DFT results

| Compound | Space group | Case | Method | Remark | Result |
|---|---|---|---|---|---|
| Cu | Fm-3m | free-standing 1.15 nm diameter [110] nanowire, 23 atoms per repeat, 300 K, current along the wire | r2SCAN | not checked against measurements | ballistic conductance 14.5 G₀; conductance per unit cross-section in the ballistic limit 1.08 ×10¹⁵ S/m²; ballistic conductance per area normalized to the bulk value 0.920; conductivity normalised by its bulk value at the same constant τ 0.809 |
| non-crystalline Ta₂O₅ with 4.7 surface OH groups per square nanometer | - | reaction C5H7O2* + H2O → Hacac + OH* at a full inhibitor layer of acetylacetone (enol) (bound by Hacac + OH* → C5H7O2* + H2O; 3.1 per nm²), in-plane cell area 1.27 nm² | rev-vdW-DF2//r²SCAN+rVV10 | r2SCAN+rVV10 missed its lab check on layers' densities and losses; one patch of a glass that a learned potential made; the slab has a lower form; the top comes before the co-reactant splits | activation barrier relative to the adsorbed state 0.44 eV; TS energy relative to separated reactants -0.05 eV |
| α-alumina | R3̄c, no. 167 | defect pair of interstitial hydrogen and a carbon-for-aluminum substitution, charge +1, spin 1/2, about C1 symmetry, nucleus: C with 3 O at 1.38 to 1.40 Å, part of the defect and with the most spin | r²SCAN on HSE06 geometries | this charge is never the stable one; in a test radical the isotropic part was over 25% off the all-electron value | isotropic ¹³C hyperfine coupling constant 476 MHz; ¹³C anisotropic hyperfine parameter b (A∥ = a + 2b) 82.0 MHz |
| thermal ALD of iridium on Ir(111) by successive exposures to Ir(N,N'-dimethylacetamidinate)(CO)₂, NH₃ and H₂ | - | doses: 10 Pa for 2 s then 100 Pa for 10 s then 100 Pa for 10 s, with 5 s purges, Me-amd: N,N'-dimethylacetamidinate | a mean-field microkinetic model on RPBE//rev-vdW-DF2 (worse than guessing on published processes) | this model missed its lab check; the model has no sink for the precursor's carbon, so any that stays limits growth; self-limited growth, with solid C favoured; growth that counts as self-limited may still rise with the dose | net Ir growth per cycle at 300 °C 0.54 atoms/nm² |
| Al(OSiH₃)⁺ formation from gaseous AlH(OSiH₃)⁺ by neutral loss of H | - | - | ωB97M-V//ωB97X-D3(BJ) | not checked against measurements | D(0 K) 3.40 eV |
| gallium nitride | P6₃mc, no. 186 | Sb replacing N at the I1 fault, (0001) plane,, q = 0 | r2SCAN | not checked against measurements | ΔE_seg (site adjacent to the fault plane, nearest position, negative = segregation favored) -0.067 eV; segregation energy at the lowest-energy site near the fault (negative = bound) -0.082 eV; Δγ per 1% of sites (dilute random solution estimate) -1.6 mJ/m² |
| heterogeneous reaction WF₆(gas) + 3 H₂(gas) → W(solid) + 6 HF(gas) | - | - | ωB97M(2) with measured sublimation enthalpies | the same calculation in ωB97M-V missed its lab check | reaction enthalpy ΔH at T = 298 K 2.20 eV |
| C-type yttrium oxide | - | oxygen divacancy, lowest-energy structure taken separately for each charge | DD-r²SCAN | a doubtful electronic state; not checked against measurements | lowest eigenvalue of the elastic dipole tensor in charge state 0 (positive for lattice expansion) 0.9 eV; P2 (q = 0), elastic dipole tensor eigenvalue with P1 ≤ P2 ≤ P3 (positive for expansion) 2.7 eV; elastic dipole tensor, max. principal value (q = 0, > 0 for expansion) 3.3 eV |
| single V atom on freestanding 1H-WS₂ monolayer with one S vacancy in the top S layer | - | adsorbed from below | r²SCAN+rVV10 | this method missed its lab check | z coordinate relative to the sheet's mid-plane -2.90 Å |
| CuAl | C2/m, no. 12 | randomly distributed Cu_Al substitutional defects, c = 6.0/100 per lattice site, or 12% relative to Al sites only | PBEsol | - | typical Al–Al NN distance 2.85 Å; typical separation of Al from its nearest Cu neighbour 2.44 Å; typical Cu–Cu NN distance 2.51 Å |
| the aqueous equilibrium [WO2(C4H4O6)(OH)]⁻ + H2O ⇌ [WO2(C4H3O6)(OH)(H2O)]²⁻ + H⁺ | - | ligand, in any protonation state: L-tartrate | PBE0-D3(BJ)/SMD//B3LYP-D4 with no outer waters and a literature proton hydration energy | the same calculation in ωB97M-V/SMD missed its lab check; the method's mean absolute error on like measurements is 4.1 log units | −log Ka at 25 °C 4.1 |
| loss of one Br atom from adsorbed TaBr₂ to the surface, forming TaBr* and Br*, on Si-terminated TaSi₂(101̄2) | - | - | harmonic transition-state theory on rev-vdW-DF2 | this method missed its lab check on barriers | log10 of the forward rate coefficient in s⁻¹ at 200 °C 9.8; log10 of the forward rate coefficient in s⁻¹ at 300 °C 10.3; log10 of the forward rate coefficient in s⁻¹ at 400 °C 10.6; lg(k_rev/s⁻¹) at 300 °C, site-normalised, unit coverages 9.6 |
| trimethylsilylated α-cristobalite SiO₂(101) (2.4 OSiMe3/nm², 2.4 OH/nm²) | - | C atom (in C5H8O2; bonded to O and 2 C, and to C of the surface) of reacted acetylacetone (enol) (turned into C6H11O2 (with CH3 from the slab, on Si)), adsorbed at a surface density of 0.61 × 10¹⁴ per cm² | r²SCAN ΔSCF on r²SCAN+rVV10 geometries | not checked against measurements; one of several forms of this termination; other products may be lower | C 1s photoelectron peak shift on the binding-energy scale, measured from C bonded to O and 2 C in Hacac vapour with heavy neighbours 1.31, 1.38 and 1.49 Å away -1.38 eV; initial-state part of the C 1s shift (relative to C bonded to O and 2 C in gaseous Hacac, 1.31, 1.38 and 1.49 Å from its heavy neighbours) -0.65 eV; final-state (screening) part of the C 1s shift (relative to C bonded to O and 2 C in gaseous Hacac, 1.31, 1.38 and 1.49 Å from its heavy neighbours) -0.73 eV |
| amorphous InGaZnO₄ cooled from the melt at 270 K/ps | - | Zn atom (bonded to 3 O; to 4 O without the defect; 2.44 Å from the defect) at an O vacancy (charge +2; the missing O was bonded to 1 In, 1 Ga and 2 Zn; nearest metals In at 2.2 Å, Ga at 2.4 Å, Zn at 2.4 Å, Zn at 2.5 Å and In at 3.6 Å) | LAK on r²SCAN geometries | such values missed their lab check; a learned potential made the glass | ⁶⁷Zn quadrupole coupling C_Q (eQV_zz/h) 53.3 MHz |
| otherwise clean Si(001)-2×1 with one Ge atom occupying the closest equivalent top site that is not bonded to the site | - | reaction SiH2* → SiH* + H* (decomposition of an adsorbed fragment; the group's H moves to a surface Si atom that is two bonds from its site) bridging the two atoms of one dimer (Si and Si), in-plane supercell area 2.36 nm² | RPBE//r²SCAN+rVV10 | r2SCAN+rVV10 missed its lab check on barriers; the path was followed in a higher electronic state | activation barrier 1.04 eV; reverse activation energy 0.83 eV |
| C54 TiSi2(001) with one adsorbed F atom per cell | - | 157 Å² surface cell, with a the shortest axis and c the longest | r2SCAN | not checked against measurements; the bare face reconstructs in this cell | fraction of reflected electrons with conserved in-plane wavevector 0.59; proportion of electrons scattered into another band on reflection 0.36 |
| reaction Ni(EtCp)* → Ni* + (EtCp)* on Si-terminated NiSi2(111) | - | - | harmonic transition-state theory on r²SCAN+rVV10//rev-vdW-DF2 | the same calculation in rev-vdW-DF2 missed its lab check on barriers | log10 of the forward rate coefficient in s⁻¹ at 200 °C 4.5; log10 of the forward rate coefficient in s⁻¹ at 300 °C 6.0; log10 of the forward rate coefficient in s⁻¹ at 400 °C 7.0; lg(k_rev/s⁻¹) at 300 °C, site-normalised, unit coverages 8.6 |
| ligand dissociation step Al(CH₃CH(CH₂)CH₃)(CH₃)_ads → Al(CH₃CH(CH₂)CH₃)_ads + CH₃_ads on the Al-terminated Al₃Ta(110) slab | - | - | rev-vdW-DF2 | this method puts whole depositions too far uphill | ΔEr (each adsorbed species calculated separately) 0.24 eV |
| gaseous Ti(NH2)4 | - | name: tetraamidotitanium | binary-encounter-Bethe (BEB) theory on Hartree-Fock orbitals with an ωB97M-V threshold | not checked against measurements; Hartree-Fock's electronic state may differ from DFT's | total EI cross section (70 eV) 14.3 Å²; total EI cross section (100 eV) 14.1 Å²; total EI cross section (200 eV) 11.4 Å²; total EI cross section (500 eV) 6.82 Å²; total EI cross section (1000 eV) 4.17 Å² |
| CN adsorbed on the (110) facet of Mo₅Si₃ with Si as the terminating layer | - | - | rev-vdW-DF2 | - | d(C_ads–Mo_surf), shortest 2.07 Å; d(N_ads–Mo_surf), shortest 2.42 Å; C–N bond length in the adsorbate 1.20 Å |
| amorphous ternary oxide containing indium and zinc in a mole ratio of 1 to 1 | - | O atom (bonded to 3 In and 1 Zn at 1.95 to 2.16 Å), quenched structure 3, no defects | HSE06 on r²SCAN geometries | such values missed their lab check; a learned potential made the glass; the sign means little, as η is near 1 | ¹⁷O quadrupole coupling constant (C_Q) 1.69 MHz |
| adsorbate-free Ru(0001) | - | Ru atom (in C9H10O3Ru; bonded to 4 C and O, and to 2 Ru of the surface) of reacted tricarbonyl(2,3-dimethylbutadiene)ruthenium (split into C8H10O2Ru (on Ru) and CO (on Ru)), adsorbed at a surface density of 0.99 × 10¹⁴ per cm² | r²SCAN+rVV10 | other products may be lower | minimum Ru–C bond length 1.86 Å; longest Ru–C bond 2.20 Å; Ru–O bond length 2.30 Å; shortest bond length Ru-Ru (to the surface) 2.57 Å; longest bond length Ru-Ru (to the surface) 3.18 Å; vertical position with respect to the top non-H surface atom prior to adsorption 2.3 Å |
| solution-phase equilibrium C₂H₃O₂⁻ + [Pt(H₂O)₄]²⁺ ⇌ [Pt(C₂H₃O₂)(H₂O)₃]⁺ + H₂O (solvent: water) | - | ligand, in any protonation state: acetate | DLPNO-CCSD(T)/CBS//B3LYP-D4 plus ωB97M-V/SMD solvation with no outer waters | the same calculation in ωB97M-V/SMD missed its lab check; the method's mean absolute error on like measurements is 9.5 log units | log10 of the complex formation constant at 25 °C 16.5 |
| alpha-MoSi2 | I4/mmm | Mo on Si's site | RPBE | not checked against measurements | lowest eigenvalue of the elastic dipole tensor (positive for lattice expansion) 7.0 eV; intermediate eigenvalue of the elastic dipole tensor (positive for lattice expansion) 8.2 eV; maximum eigenvalue of the elastic dipole tensor Pij (positive = expansive) 11.4 eV |
| the gas-phase dissociation PH2(SH)⁺ → PH(SH) + H⁺ | - | - | ωB97M-V//ωB97X-D3(BJ) | not checked against measurements | D(0 K) 7.58 eV |
| TiN(111), with a full layer of O in the places of the next N, and H on one O in three, carrying the product of O-H* + RuCp2 → O-Ru(C5H5)* + CpH | - | reaction Ru(C5H5)* + H2 → RuH(C5H5)* + H* (with that H on an atom that held the fragment), 0.93 nm² cell | rev-vdW-DF2//r²SCAN+rVV10 | not checked against measurements | activation barrier relative to the adsorbed state 0.75 eV; TS energy relative to separated reactants 0.64 eV; ΔE, separated reactants → adsorbed products 0.47 eV |
| gaseous LaF | - | name: lanthanum monofluoride | CCSD(T)//ωB97X-D3(BJ) | not a one-electron transition, so may not be a spectrum's first strong band | vertical ionization potential 5.69 eV |
| the gas-phase reaction AsMe3 + HF → AsMe2F + CH4 | - | - | transition-state theory on CCSD(T)//PBE0-D3(BJ) | not checked against measurements; the barrier from the reactants' complex may be much higher | log10(k_obs/s⁻¹) under pseudo-first-order conditions, 100 Pa co-reactant, 200 °C -20.6; log10(k_obs/s⁻¹) under pseudo-first-order conditions, 100 Pa co-reactant, 300 °C -16.4; log10(k_obs/s⁻¹) under pseudo-first-order conditions, 100 Pa co-reactant, 400 °C -13.4 |
| amorphous SiO₂ film on amorphous InGaZnO₄ | - | In atom (bonded to 6 O at 2.11 to 2.26 Å; 2.5 Å from the defect's centre; 6.5 Å into the amorphous InGaZnO4 from the interface) at an O vacancy with added H (charge +3; 6.3 Å into the amorphous InGaZnO4 from the interface) in a stack | PBEsol ΔSCF on HSE06 geometries | atoms' shifts narrowly missed their lab check; one small model of the interface; includes a wider rearrangement of the stack; atoms move off their sites; the passivant doesn't stay bonded at the defect | In 3d BE shift (reference: mean peak position inside the amorphous InGaZnO₄, defect absent) 0.76 eV; initial-state contribution to the In 3d core-level shift relative to the mean line position inside defect-free amorphous InGaZnO₄ 0.77 eV; In 3d binding energy shift arising from final-state effects, relative to the average line inside the amorphous InGaZnO₄ in the absence of the defect -0.01 eV |
| gas-phase dissociation TaMeCl3⁺ → TaCl3 + CH3⁺ | - | - | ωB97M-V//ωB97X-D3(BJ) | not checked against measurements; a ground state's spin is unsure; spin-contaminated | D(0 K) 5.64 eV |
| m-hafnium oxide | - | interstitial iron, charge 0, spin 1, about C1 symmetry, nucleus: O with 1 Fe at 2.04 Å and 4 Hf at 2.16 to 2.32 Å, 2.04 Å from the atom with the most spin | PBEsol on HSE06 geometries | - | isotropic hyperfine interaction with the oxygen-17 nucleus -6.76 MHz; ¹⁷O dipolar hyperfine coupling T (A∥ = a_iso + 2T) -0.72 MHz; CQ(¹⁷O) -2.35 MHz; ∫(ρ↑ − ρ↓) dV over the atom's Voronoi cell 0.006 electrons |
| Y-substituted wurtzite Ga₀.₇₅Sc₀.₂₅N (12.5% cation-site substitution) | - | fully relaxed Ga₃₀Sc₁₂Y₆N₄₈ supercell, one special quasi-random structure | HSE06 | not checked against measurements | kt^2 15.2 % |